## zincblende carborundum, B_Si–B_C, 3C polytype, charge -1, spin 1/2, about C3v symmetry, nucleus: B with 3 Si at 1.93 Å and 1 B at 2.06 Å, part of the defect and with the most spin
HSE06 hybrid DFT results
remark: in a test radical the isotropic part was over 25% off the all-electron value
¹¹B Fermi contact term A_iso: 53.6 MHz
¹¹B anisotropic hyperfine constant b (A∥ = a + 2b): 25.2 MHz

## AbC AcB structure of the antiparallel (AP) bilayer with CdCl2 above HfSe2, sites lettered from the bottom, anions in capitals, strained to a common lattice
DFT-LDA results
remark: not checked against measurements
van der Waals gap (distance between facing atomic planes): 2.923 Å
ΔV (top vacuum − bottom vacuum): 89.5 mV
interlayer shear mode of rigid layers: 15.6 cm-1
interlayer breathing mode frequency in the rigid-layer approximation: 31.0 cm-1

## ordered ZnSe0.25S0.75 (space group P-43m), point defect Cr_Zn, an ordered alloy
DD-RSH-CAM results
remark: this method missed its lab check on levels
zero-phonon line energy E_ZPL for capture of an electron by the defect with charge +1: 2.92 eV
reorganization energy for electron capture by the q = +1 defect: 0.51 eV
mean phonon energy ħω for electron capture at q = +1: 37 meV
Huang–Rhys factor (lower bound) for electron capture in the +1 charge state: 13.8
configuration-coordinate crossing-point barrier for electron capture by the +1 charge state: 2.87 eV
emission peak energy for radiative electron capture in charge state +1: 2.42 eV

## amorphous-state HfF4, ligand transfer F* + Si(CH3)3(NMe2) → NMe2* + SiF(CH3)3, which hands NMe2 to a top Hf atom (originally bonded to 6 F), 1.39 nm² cell
r²SCAN+rVV10 results
remark: one site of one small amorphous model
zero-point energy correction to the activation barrier, relative to the adsorbed state: -0.02 eV
zero-point vibrational energy correction to the TS energy, with separated reactants as the zero of energy: 0.00 eV
zero-point correction to the adsorption energy before reaction: 0.02 eV
zero-point energy correction to the reaction energy, from separated reactants to separated products: 0.01 eV